Computed values

With r²SCAN, we obtain for SiB₄O₈ (I4̄2m) a cell volume per atom of 14.4 A^3/atom.
Calculations on LiCuSn₂Te₂Se (R3m) with HSE yield a calculated band-gap energy of 0.78 eV.
Calculations on Be3InPS3 (R3m) with r2SCAN+rVV10 yield a formation energy of -0.84 eV per atom.
Calculations on Tl₂ReTcSe₄ (R3̄) with r2SCAN+rVV10 yield a total magnetic moment per atom of 0.00 μ_B/atom.
Calculations on C54 TiSi₂ (Fddd) with r²SCAN yield a hyperbolic bandwidth of 0.00 eV, a C* value in CIELAB colour space of 4, a L* of 75, a CIE a* of -1, a CIELAB yellow-blue coordinate b* of 3 and a lowest plasma energy ħω_p over all polarisations of 5.07 eV.
With r²SCAN, we obtain for ScH₃ (R3̄c) a mass density of 1.74 g/cm3, a signed distance to the hull of all other phases (positive above) of 347 meV/atom and a cohesive energy E_c of 3.01 eV per atom.
With r²SCAN, we obtain for Ca₂Sc₄SiS₅ (P2/m) a shear modulus G of 59 GPa and a modulus of elasticity in tension of 143 GPa.
Calculations on willemite (Zn₂SiO₄) with r2SCAN, Reuss's bound at 300 K yield a B_R (300 K, r2SCAN) of 135.4 GPa.
Calculations on DyAlB₄ (Pbam) with r²SCAN (remark: 4f levels left out) yield a calculated band-gap energy of 0.00 eV.
Calculations on Rb2CuAl3Te6 (C2/c) with r2SCANh yield a cell volume per atom of 34.3 A^3/atom.
With r²SCAN, we obtain for TaOsSb₃ (P4̄c2) a shear modulus G of 59 GPa and a modulus of elasticity in tension of 152 GPa.
Calculations on InBr₃ (Fddd) (temperature: 300) with r²SCAN yield a c-axis κ_lat at 300 K from first-principles Boltzmann transport (r²SCAN) of 1.30 W/m·K.